DFT results

Compound, Space group, Case, Functional, Remark, Highest-frequency Γ mode without LO–TO splitting [cm-1]
trigonal In1 S3 Sn1, "P-31m, no. 162", -, r²SCAN+D3(BJ), without LO-TO splitting, 349
tetragonal Ca1 Sb1 Sn2, "P4/mmm, no. 123", -, r²SCAN, without LO-TO splitting, 176
tetragonal Ba1 Cu2 Mg2, "I4/mmm, no. 139", +1.5% axial strain in the [001] direction, r²SCAN, without LO-TO splitting, 248
tetragonal Mg2 Sc1 Sn1, "P4/mmm, no. 123", -, GGA-PBEsol, without LO-TO splitting, 270
monoclinic C3 Sc2 Zr4, "C2/m, no. 12", -, r²SCAN, without LO-TO splitting, 569
Ti2Se3, R-3c, -, HSE, without LO-TO splitting, 371
orthorhombic Hf1 Si6 Ti2, "C222, no. 21", -, PET-OMat-S (machine-learned potential), without LO-TO splitting, 373
monoclinic As1 Mo1 Sb1, "C2/m, no. 12", -, PET-MAD-S 1.6 (machine-learned potential), without LO-TO splitting, 258
orthorhombic C1 Si1 Ti2, "Pmc21, no. 26", -, GGA-PBEsol, without LO-TO splitting, 519
Cs2SiCl4Br2, I4/mmm, -, r²SCAN, without LO-TO splitting, 403
cubic Ir1 Sc1 Sn1, "F-43m, no. 216", -, GGA-PBEsol, without LO-TO splitting, 220
Ga2AlB3N2P4, Cm, -, PET-OMAD-S (machine-learned potential), without LO-TO splitting, 900